DFT results

| Crystal | Space group | Case | Functional | Remark | Result |
|---|---|---|---|---|---|
| Bi4Te3S3 | R3m | (11-20) surface | r²SCAN+rVV10 | - | γ_surf 0.56 J m⁻² |
| MnSb2O6 | No. 162 | - | Boltzmann equation in the hybrid HSE06 | without scattering by spins | ratio of largest to smallest principal lattice thermal conductivity at room temperature from the phonon Boltzmann equation at the HSE06 level 2.42; κL along the lowest-κ direction at room temperature (HSE06, BTE) 5.03 W/(m·K); average lattice thermal conductivity at room temperature (HSE06) 9.81 W/(m·K) |
| TaNi5Cu2 | No. 139 | - | DFT (r2SCAN) | - | elastic shear modulus 88 GPa; Young's modulus 231 GPa |
| LaCoN3 | No. 100 | spin polarisation off | DFT (r2SCAN) | - | density ρ 6.65 g/cc; cohesive energy 5.06 eV per atom; DOS at EF 0.38 per eV per atom |
| Sc3TaRu4 | No. 139 | - | Ziman's formula (on r²SCAN's electron-phonon coupling, with PBEsol's spin-orbit correction) | - | r2SCAN phonon-limited temperature coefficient of resistivity α at room temperature with any correction for spin-orbit coupling 0.370 % per K |
| TmMnGe | Pnma | - | r²SCAN, Reuss's bound at 300 K | - | bulk modulus in the Reuss approximation at room temperature from the r2SCAN meta-GGA 83.5 GPa |
| CdSnGeAsP | No. 1 | - | hybrid DFT (HSE06) | - | volume per atom 24.1 Å^3/atom |
| CaThNb2O8 | C2 | - | DFT (r2SCAN) | - | r2SCAN Boltzmann-transport lattice thermal conductivity κl along the best-conducting direction at room temperature 3.49 W/(m·K) |
| K3AuSi4 | No. 59 | - | DFT (r2SCAN) | - | formation energy -0.21 eV per atom |
| AgGa5Se4S4 | No. 111 | start: r²SCAN | GW (G0W0 from r²SCAN) | - | theoretical band gap 1.85 eV |
| ordered SnTe0.875Se0.125 | No. 160 | - | r²SCAN+rVV10 | - | volume per atom 31.5 Å^3/atom |
| YCrB4 | Pbam | temperature: 300 | Boltzmann equation in PBEsol | without scattering by spins | directionally averaged lattice thermal conductivity κl at room temperature from the phonon BTE with PBEsol force constants 57.04 W/(m·K); smallest eigenvalue of κ_lat (PBEsol, phonon BTE, T = 300 K) 53.94 W/(m·K); ratio of κph in the most conductive direction to that in the least conductive (300 K, Boltzmann equation, PBEsol) 1.10 |
| LiNi3AlO5 | No. 12 | - | r²SCAN+U | - | net magnetization 0.00 μB/atom |
| Pb2Te3 | No. 15 | temperature: 600, carriers: holes, doping: 19 | AMSET, without screening, in r²SCAN with spin-orbit coupling | - | S (AMSET, p = 10¹⁹ cm⁻³, T = 600 K) 272 μV K⁻¹ |
| Mg6Ge2Si | No. 71 | - | DD-r²SCANH with spin-orbit coupling | - | theoretical band gap 0.64 eV |
| ThBiSb | No. 129 | - | vdW-DF-cx | - | net magnetization 0.00 μB/atom |
| La2SI2 | No. 166 | - | rev-vdW-DF2 | - | formation energy -1.83 eV per atom |
| Rh8Ir | No. 139 | - | anisotropic Eliashberg theory in r²SCAN | - | anisotropic Eliashberg Tc (r2SCAN) 0.6 K |
| ordered Mg0.25Cd0.75Se | No. 215 | - | an optimally tuned hybrid (PBE-based, with a spin-orbit correction) | - | excess of the minimum direct energy gap over Eg as predicted by the optimally tuned hybrid 0.00 eV |
| half-Heusler ZrNiSn | F-43m | - | r²SCAN+rVV10 | - | r2SCAN Boltzmann-transport lattice thermal conductivity κl along the best-conducting direction at room temperature 18.44 W/(m·K) |
| ordered Mg0.2Zn0.8S | No. 82 | - | hybrid DFT (HSE06) | - | theoretical lowest direct bandgap 3.64 eV |
| ScFeAl | Amm2 | - | DFT (r2SCAN) | - | volume per atom 16.2 Å^3/atom |
| Rh2O3 | R-3c | - | hybrid DFT (HSE06) | - | volume per atom 10.4 Å^3/atom |
| GaSbO3 | No. 14 | temperature: 300, mass of: Sb, mass: 209.0 | Boltzmann equation in r²SCAN, with Sb's mass set to 209 | - | r2SCAN Boltzmann-transport lattice thermal conductivity κ_lat at room temperature, averaged over x, y and z, with the mass of one element artificially changed 4.19 W/(m·K); largest eigenvalue of κ_lat (r2SCAN, phonon BTE, T = 300 K, one element's mass altered) 4.76 W/(m·K); lowest directional κL at room temperature (r2SCAN, phonon BTE, mass of one element altered) 3.20 W/(m·K); r2SCAN-BTE phonon thermal conductivity anisotropy factor (highest/lowest direction) at room temperature after changing the atomic mass of one element 1.49; mean phonon thermal conductivity of the isotopically pure crystal at room temperature from the Boltzmann transport equation in r2SCAN, with the mass of one element altered 4.20 W/(m·K); r²SCAN BTE mode-averaged phonon linewidth normalized by frequency at room temperature with mass substitution on one element 2.33 % |